chalcopyrite MgGeP2, -2% biaxial strain in the (100) plane
functional: HISS+SOC
calculated lowest direct band-gap energy E_dir: 2.198 eV
ΔE vs. the undeformed cell: 6.476 meV atom⁻¹
mean biaxial stress (tension positive): -2.436 GPa
experimental value: unstrained MgGeP2 (sphalerite, F-43m): band gap = 2.0 eV

trigonal LiNbO3
functional: QSGW
calculated lowest direct band-gap energy E_dir: 6.372 eV
experimental value: smallest direct gap = 4.3 eV (single crystal, 298 K, direct transition)

zinc-blende MnN (space group F-43m)
functional: DFT-HSE06
calculated lowest direct band-gap energy E_dir: 0.396 eV

scheelite-type LuVO4 (space group I41/a), at 5 GPa
functional: DFT-HSE06
calculated lowest direct band-gap energy E_dir: 4.349 eV
experimental value: LuVO4 (I41/amd) at ambient pressure: band gap = 3.8 eV (single crystal)